DFT results

* tetragonal Mn2 Ti1 V2 (I4/mmm): r²SCAN net magnetic moment μ 0.00 μB/atom
* AgCuGaBS4 (I-4), (102) surface: r2SCAN+rVV10 specific surface energy 0.65 J m⁻²
* Th8FeCo6NiSb8 (F-43m): r2SCAN+rVV10 (remark: the magnetic order is undecided) largest local moment 1.13 μB, volume magnetization μ_0M 0.00 T, energy gain of the FM state over the most stable alternative spin configuration 1 meV per magnetic atom
* tetragonal ordered K0.5Na0.5YZrO4 (P-42_1m): r²SCAN enthalpy of formation -3.33 eV/atom
* trigonal Ca1 Li2 O4 Ti1 (P3_121): r²SCAN shear elastic modulus 39 GPa, Young's modulus 98 GPa
* Na3Bi2O6 (P2/c): r²SCAN volume per atom 14.6 Å³ per atom
* tetragonal K2 Mg1 O4 Ti1 (I-4): HSE calculated electronic band gap 5.60 eV
* Al2W3N6 (P63/mcm): r2SCAN, quasi-harmonic to first order direction-averaged linear expansion coefficient α_L(300 K) computed with the r2SCAN functional 4.6 ppm/°C, average linear thermal expansion coefficient from 300 to 1000 K calculated with r2SCAN 6.1 ppm/°C, r2SCAN Grüneisen parameter γ at room temperature 1.45, (∂P/∂T)_V at room temperature (r2SCAN) 4.07 MPa/K, α_a (300 K, r2SCAN) 4.4 ppm/°C, linear thermal expansion coefficient along the b axis at room temperature (r2SCAN) 4.4 ppm/°C